Computed values

substrate-free ZrO2 film 8 cation layers thick, cut parallel to the (100) plane of the tetragonal P42/nmc crystal, hkl in the 3.6 × 3.6 × 5.2 Å cell setting, NH-for-O substitution at 3 per 37 Å² on each face
functional: r²SCAN+rVV10
remark: not checked against measurements; it may have no barrier to the lower form; sensitive to the arrangement of H; only metastable
average bond length d_avg in cation layer 7 counted from the side where the vacuum level is higher: 2.170 Å
average bond length d_avg in cation layer 8 counted from the side where the vacuum level is higher: 2.156 Å

freestanding Hf0.5Zr0.5O2 membrane with (-111) faces and 8 cation layers, derived from the monoclinic P21/c polymorph, hafnium planes alternating with zirconium planes, each surface having 4 oxygen atom(s) per 44 Å² cell replaced with 2 fluorine atoms apiece
functional: r²SCAN+rVV10
remark: not checked against measurements
average bond length d_avg in cation layer 7 counted from the side where the vacuum level is higher: 2.133 Å
average bond length d_avg in cation layer 8 counted from the side where the vacuum level is higher: 2.108 Å